First-principles data

[DFT (r2SCAN)] GaHf2 (space group I4/mcm, No. 140): magnetic moment = 0.0 Bohr magnetons per atom
[r2SCAN+rVV10] NiAs-type ScTe (10-11) (space group P63/mmc, No. 194): specific surface energy = 1.0 J/m²
[r2SCAN+rVV10] HgMg2Se3 (space group P-4m2, No. 115): mean atomic volume = 27 A^3/atom
[DFT (r2SCAN)] Tl3AuBa (1 1 0) (space group I4mm, No. 107) (remark: on (110), next to Au and Ba): dissociative chemisorption energy of H2 with fragments on neighbouring sites at the r²SCAN level = 0.42 eV
[DFT (r2SCAN)] SnAu2Ag3 (space group Fddd, No. 70): rigidity modulus = 22 GPa, elastic modulus (E) = 61 GPa
[DFT (r2SCAN)] orthorhombic VTmO3 (1 2 1): meta-GGA (r2SCAN) adsorption energy for *Cl = -2.16 eV
[hybrid DFT (HSE06)] hexagonal Pr2O3 (remark: without spin-orbit coupling): minimum direct CB1–CB2 splitting near the CBM (HSE06, up to 5 eV) = 1.42 eV
[r2SCAN+rVV10] InSbTe4 (space group Cmc21, No. 36): volumetric mass density = 5.64 g/cm³, formation energy ΔEcp relative to the most competing phases = 114 meV atom⁻¹, E_coh per atom = 2.67 eV per atom